## C-doped AlAs (F-43m, 6.25% of As sites substituted, 1.4×10²¹ cm⁻³), without spin-orbit coupling, periodic arrangement of neutral dopant atoms, undoped bulk r2SCAN cell dimensions
HSE06 on r2SCAN geometries results
remark: not checked against measurements
doping-induced shift of the lowest level of the split conduction band edge: -0.013 eV
spectral weight of the lowest CBM-derived level: 66 %
shift with doping of the next-to-lowest level of the split conduction band minimum (CBM): 0.126 eV
spectral weight of the second-lowest level of the split conduction band edge: 24 %
ΔE on doping (3rd-lowest sublevel of the split CB edge): 0.659 eV
SW of the third-lowest conduction-band-edge sublevel: 9 %

## 2H-MoTe2:I (P63/mmc, 6.25% Te-site substitution, [I] = 1.6×10²¹ cm⁻³), bulk, supercell with neutral dopants, fixed undoped r2SCAN+rVV10 lattice, Wyckoff site symmetry 3m, spin-orbit coupling omitted
TASK on r2SCAN+rVV10 geometries results
remark: not checked against measurements; another form is close in energy, and other methods may prefer it; its carriers are neither clearly free nor bound; the conduction band edge is ill-defined
doping-induced shift of the lowest level of the split conduction band edge: -0.620 eV
spectral weight of the lowest CBM-derived level: 30 %
shift with doping of the next-to-lowest level of the split conduction band minimum (CBM): 0.090 eV
spectral weight of the second-lowest level of the split conduction band edge: 47 %
ΔE on doping (3rd-lowest sublevel of the split CB edge): 0.452 eV
SW of the third-lowest conduction-band-edge sublevel: 8 %

## Ga-site-doped GaSb (F-43m) with 5.5×10²⁰ Ge atoms per cm³ (3.12% of that sublattice), periodically arranged neutral impurities, cell dimensions from r2SCAN+rVV10 for the undoped crystal, no spin-orbit interaction
LAK on r2SCAN geometries results
remark: not checked against measurements
doping-induced shift of the lowest level of the split conduction band edge: -0.333 eV
spectral weight of the lowest CBM-derived level: 34 %
shift with doping of the next-to-lowest level of the split conduction band minimum (CBM): 0.019 eV
spectral weight of the second-lowest level of the split conduction band edge: 62 %